Calculated properties

Compound  Symmetry  Functional  Result
monoclinic Ni3Cu2Al2  C2/m  DFT-r2SCAN  Bader partial charge averaged over Ni sites -0.82 e; Bader partial charge averaged over Cu sites -0.58 e; Bader partial charge averaged over Al sites 1.81 e
tetragonal Gd2Mo3O12  P-421m  DFT-r2SCAN  Bader partial charge averaged over Gd sites 2.30 e; Bader partial charge averaged over Mo sites 2.75 e; Bader partial charge averaged over O sites -1.07 e
triclinic ZnIn2TeSe3  P1  r2SCAN+rVV10  Bader partial charge averaged over Zn sites 0.75 e; Bader partial charge averaged over In sites 1.04 e; Bader partial charge averaged over Te sites -0.51 e; Bader partial charge averaged over Se sites -0.77 e
monoclinic YAu8In2  C2/m  DFT-r2SCAN  Bader partial charge averaged over Y sites 1.86 e; Bader partial charge averaged over Au sites -0.43 e; Bader partial charge averaged over In sites 0.80 e
MgZr2Co2  Immm  DFT-r2SCAN  Bader partial charge averaged over Mg sites 1.48 e; Bader partial charge averaged over Zr sites 1.17 e; Bader partial charge averaged over Co sites -1.90 e
tetragonal Sc5BSe4  I4/m  DFT-r2SCAN  Bader partial charge averaged over Sc sites 1.62 e; Bader partial charge averaged over B sites -2.31 e; Bader partial charge averaged over Se sites -1.45 e
Mg4Zr  I4/mmm  DFT-r2SCAN  Bader partial charge averaged over Mg sites 0.37 e; Bader partial charge averaged over Zr sites -1.50 e
rhombohedral HfZr3S8  R-3m  r2SCAN+rVV10  Bader partial charge averaged over Hf sites 2.24 e; Bader partial charge averaged over Zr sites 2.20 e; Bader partial charge averaged over S sites -1.10 e
monoclinic Y6AsP2S3  C2/m  DFT-r2SCAN  Bader partial charge averaged over Y sites 1.80 e; Bader partial charge averaged over As sites -1.92 e; Bader partial charge averaged over P sites -2.04 e; Bader partial charge averaged over S sites -1.60 e
tetragonal La5AgAl4  P4/mmm  DFT-r2SCAN  Bader partial charge averaged over La sites 1.12 e; Bader partial charge averaged over Ag sites -1.11 e; Bader partial charge averaged over Al sites -1.12 e
FeSc2SnO6  P1  r2SCAN+U  Bader partial charge averaged over Fe sites 1.48 e; Bader partial charge averaged over Sc sites 2.11 e; Bader partial charge averaged over Sn sites 2.52 e; Bader partial charge averaged over O sites -1.37 e
rhombohedral MnPdF6  R-3  r2SCAN+U  Bader partial charge averaged over Mn sites 1.87 e; Bader partial charge averaged over Pd sites 1.83 e; Bader partial charge averaged over F sites -0.62 e
monoclinic C13H14Cl2N2Zn  P21/m  r2SCAN+rVV10  Bader partial charge averaged over N sites -1.36 e; Bader partial charge averaged over H sites 0.06 e; Bader partial charge averaged over Zn sites 1.19 e; Bader partial charge averaged over C sites 0.16 e; Bader partial charge averaged over Cl sites -0.70 e
monoclinic La3NSe3  P21/c  r2SCAN+rVV10  Bader partial charge averaged over La sites 1.85 e; Bader partial charge averaged over N sites -1.64 e; Bader partial charge averaged over Se sites -1.30 e
Y3Rh3In2Sn  Amm2  DFT-r2SCAN  Bader partial charge averaged over Y sites 1.67 e; Bader partial charge averaged over Rh sites -1.52 e; Bader partial charge averaged over In sites -0.12 e; Bader partial charge averaged over Sn sites -0.19 e
monoclinic Rb2Np2SnSe6  C2/m  r2SCAN+rVV10  Bader partial charge averaged over Rb sites 0.81 e; Bader partial charge averaged over Np sites 1.91 e; Bader partial charge averaged over Sn sites 0.96 e; Bader partial charge averaged over Se sites -1.07 e